DFT results

At the B2GP-PLYP-D3(BJ)//ωB97X-D3(BJ) level, the gas-phase DEA reaction POBr + e⁻ → PO + Br⁻ (remark: not checked against measurements) shows an Eth (thermochemical, 0 K) of -0.22 eV.

According to rev-vdW-DF2, Ta(NH3)Cl* → TaCl* + NH3* on the N-terminated ε-TaN(10-11) surface (remark: this method puts whole depositions too far uphill) has a ΔEr (each adsorbed species calculated separately) of -0.40 eV.

At the HSE06 on r2SCAN geometries level, a Zn atom (bonded to 4 O; 2.74 Å from the defect) at an O vacancy (charge +2; the missing O was bonded to 3 Ga; nearest metals Ga at 1.9 Å, Ga at 1.9 Å, Ga at 2.4 Å, Zn at 2.7 Å and Zn at 3.1 Å) in amorphous In-Ga-Zn-O (In:Ga:Zn = 1:3:2) (remark: such values missed their lab check; a learned potential made the glass) shows a ⁶⁷Zn C_Q of -22.9 MHz.

At the r²SCAN level, interstitial Ru in amorphous Zr41Si11N48 (relaxed from the largest voids, mean over sites) (remark: not checked against measurements; a learned potential made the glass) shows a formation energy in the Ru-rich limit (bulk Ru reference) of 0.42 eV.

According to rev-vdW-DF2, the band of the antisymmetric C-H stretch of CH3 bonded to N (the lower in wavenumber of 2 such; 9 modes per cell) at the reacting site after the step Ge-H* + Hf(NMe2)4 → Ge-Hf(NMe2)3* + HNMe2 on H-terminated Ge(100)-(2×1) (one H per dimer atom) (1.3 nm² cell) (remark: the product may have lower forms) has an average interatomic distance in the bonds that stretch of 1.109 Å.

At the LAK on r2SCAN geometries level, a Ga atom (bonded to 4 O at 1.83 to 1.91 Å) in amorphous InGaO_x (In/Ga = 1/1) (defect-free, quenched sample 1) (remark: such values missed their lab check; a learned potential made the glass) shows a ⁷¹Ga QCC (C_Q) of 35.3 MHz.

At the detailed balance with unit sticking on rev-vdW-DF2 level, SiH3F(ads) on Si-terminated WSi2(112), tetragonal phase (remark: this method missed its lab check on binding energies) shows a common logarithm of the desorption rate coefficient k_des in s⁻¹ at 200 °C of 12.2, a common logarithm of the desorption rate coefficient k_des in s⁻¹ at 300 °C of 12.6 and a common logarithm of the desorption rate coefficient k_des in s⁻¹ at 400 °C of 12.8.

At the ωB97M-V/SMD//B3LYP-D4 level, the aqueous reaction H2O + H6O10Si6 (SMILES O[Si]12O[SiH]3O[SiH]4O[SiH](O3)O[SiH](O[SiH](O4)O1)O2) → H8O11Si6 (SMILES O[SiH]1O[SiH]2O[SiH](O1)O[SiH]1O[SiH](O2)O[Si](O)(O)O1) (undissociated molecules at 1 mol/L in pure water, no explicit solvent) (remark: checked against only a few measurements) shows a ΔrG(25 °C) of 13.6 kJ/mol and an electronic energy of reaction of -15.1 kJ/mol.

According to RPBE on rescaled rev-vdW-DF2 geometries, subsurface Si_i beneath Al/Sc-terminated Al3Sc(111) (1.1 Si atoms/nm², most stable site 2.15 to 4.3 Å deep) (remark: the same calculation in rev-vdW-DF2 missed its lab check on pure metals; a host atom moved far off its site; metastable, as a structure with a displaced host atom lies over 1 eV lower) has an absorption energy (Si taken from solid Si, negative if exothermic) of 1.83 eV and an energy with respect to surface-adsorbed Si of 2.18 eV.

At the optB88-vdW//rev-vdW-DF2 level, NH* + * → H* + N* on Si-terminated tetragonal MoSi2(112), with * a surface site (remark: the same calculation in rev-vdW-DF2 missed its lab check) shows a forward barrier Ea,fwd, referenced to the adsorbed reactant of 1.31 eV.

At the r2SCAN with HSE06 band edges level, Ru_B in boron nitride (BN) (space group #216) (remark: less sure for a partly filled d or f shell; a charge may not be stable; an unsure finite-size correction; the host's gap may be too narrow) shows a transition level ε(+2/+1) measured from the VBM of 0.09 eV and a transition level ε(+2/+1) measured down from the CBM of 5.70 eV.

At the PBE0-D3(BJ)//ωB97X-D3(BJ) level, the gas-phase electron-impact dissociative ionization e + PCl2(NCO) → PCl2⁺ + NCO + 2e (remark: not checked against measurements) shows an Eth (thermochemical, 0 K) of 12.22 eV.